Calculated properties

Formula; Space group; System; Method; Result
(1 0 1) ThCr2Si2-type BaRh2As2 surface; -; As termination above Rh; DFT-r2SCAN; surface energy per unit area 0.8 J/m^2
Cu2InGaTe2Se2; C2, no. 5; substitutional magnesium on the gallium site, in the growth that favours it most; r2SCAN+rVV10 with HSE06 band edges; "formation energy at the VBM for charge state 0 0.78 eV; formation energy at the VBM for charge state -1 0.81 eV"